Computed values

SCAN predicts that monoclinic K2TiBr4I2 [C2/m, No. 12] (under an applied pressure of 6 GPa) has an onset energy of strong light absorption (abs. coeff. 10/μm) of 1.508 eV, a R(589 nm) of 25.12 %, a RI at 589 nm of 2.357, an optical constant k at λ = 589 nm of 1.150, a RI at 193 nm of 1.937 and an optical constant k at λ = 193 nm of 0.369.
r²SCAN predicts that monoclinic elemental bromine (Br) [C2/m, No. 12] (remark: doubtful) has a CBM effective mass of 0.45 m₀.
r²SCAN gives tetragonal Y4LuP5 [I4/m, No. 87] (biaxial ε_∥ = +1%, (001) plane) a cell volume per atom of 23.0 Å3/atom.
PBEsol+SOC gives tetragonal Pt5Cu [P4/mmm, No. 123] an average DOS within approximately ±0.2 eV of the Fermi level of 1.420 states/eV per atom.
PET-MAD-S 1.6 (machine-learned potential) predicts that rhombohedral In3GaBSb5 [R3m, No. 160] (uniaxial strain ε = -2% along [0001]) has a total energy per atom referenced to zero strain of 3.185 meV per atom and a uniaxial stress (+ tensile, − compressive) of -1.691 GPa.
PBE0 gives orthorhombic B3N2P [Fmm2, No. 42] an onset energy of strong light absorption (abs. coeff. 10/μm) of 3.984 eV, a R(589 nm) of 16.73 %, a RI at 589 nm of 2.384, an optical constant k at λ = 589 nm of 0.000, a RI at 193 nm of 1.783 and an optical constant k at λ = 193 nm of 0.791.
GGA-PBEsol predicts that rhombohedral hexalithium uranate (Li6UO6) [R-3m, No. 166] (uniaxial strain ε = +3% along [1-100]) (remark: doubtful: two programs disagree under PBEsol) has a frequency of the lowest Γ-point optical mode (negative values denote imaginary frequencies) of 35.30 1/cm.
r2SCAN+rVV10+SOC predicts that SrAu3Ge [P4/nmm] has an average DOS within approximately ±0.2 eV of the Fermi level of 0.429 states/eV per atom.
GGA-PBEsol predicts that trigonal CdHgZn4Se6 [P3m1, No. 156] has a stiffness matrix element C33 of 113.6 GPa, a stiffness matrix element C44 of 17.77 GPa, a ν_VRH of 0.337, a longitudinal acoustic velocity (polycrystalline average) of 3.834 km/s and a polycrystalline shear wave velocity of 1.902 km/s.
PET-OMat-S (machine-learned potential) gives orthorhombic CaHg3STe3 [Amm2, No. 38] an E_form of -0.38 eV atom⁻¹.
HSE predicts that β-moly disilicide [P6_422, No. 181] has an onset energy of strong light absorption (abs. coeff. 10/μm) of 1.702 eV, a R(589 nm) of 52.74 %, a RI at 589 nm of 5.997, an optical constant k at λ = 589 nm of 1.342, a RI at 193 nm of 2.785 and an optical constant k at λ = 193 nm of 3.825. In experiments on MoSi2 (C11b, I4/mmm), the refractive index is 4.781 (single crystal, at 619.9 nm, along c, ellipsometry).
GGA-PBEsol gives MgIn2SiSe6 [R-3] a cell volume per atom of 23.0 Å3/atom.
PBEsol+SOC gives Np3Te4 [I-43d] a maximum site-projected spin moment of 3.709 μ_B and a maximum absolute site-resolved orbital moment m_orb of 3.342 μ_B.
r²SCAN predicts that In2Al5P3As4 [R3m] (at 2 GPa) has a calculated direct band gap of 1.651 eV.
SCC-DFTB+LJ (tight binding) predicts that monoclinic C14H8O2 [P2_1/c, No. 14] (under an applied pressure of 1.5 GPa) has a calculated energy gap of 2.18 eV.
r²SCAN predicts that tetragonal GeIn2Te4 [I-4m2, No. 119] has a cell volume per atom of 30.6 Å3/atom.
HSE gives MoVPt2Se8 [P2] (remark: doubtful) a total magnetic moment per atom of 0.08 μB per atom.
GGA-PBEsol gives hexagonal cadmium(II) sulfide (+2% biaxial strain parallel to (10-10), zero out-of-plane strain) a CBM effective mass of 0.11 m₀. Experiment gives unstrained CdS (P63mc) an electron mass of 0.2 m_e (0 K).
GGA-PBEsol gives rhombohedral Ti2CoCuAl4 [R-3m, No. 166] (biaxial ε_∥ = +1%, (11-20) plane) a cell volume per atom of 14.0 Å3/atom.
rVV10 gives C6Cl4O2 [P21/c] (+1.5% biaxial strain in the (001) plane, other dimensions held) a total energy per atom referenced to zero strain of 0.679 meV per atom and an average in-plane stress (σ_xx + σ_yy)/2 (tensile > 0) of 0.415 GPa.
GGA-PBEsol predicts that orthorhombic V2NiRh [Cmcm, No. 63] ([100] axis strained by +3%, remaining dimensions unchanged) has an average DOS within approximately ±0.2 eV of the Fermi level of 1.147 states/eV per atom, a total energy per atom referenced to zero strain of 9.598 meV per atom and a uniaxial stress (+ tensile, − compressive) of 8.190 GPa.
HISS gives monoclinic CH7P7O4 [Pc, No. 7] a calculated direct band gap of 2.641 eV and a m_h* (harmonic average over directions) of 1.524 m₀.
HSE predicts that trigonal Al2TeO6 [P-31m, No. 162] has a volumetric mass density of 5.577 g cm⁻³, a mean nearest-neighbour distance of 1.890 Å, a length of lattice vector a of 4.751 Å, a lattice constant c of 4.227 Å and an average Te-site bond length (6 nearest neighbors) of 1.924 Å.
TM gives trigonal In2TiF6 [P-3m1, No. 164] ([1-100] axis strained by +2.4%, remaining dimensions unchanged) a calculated energy gap of 2.73 eV.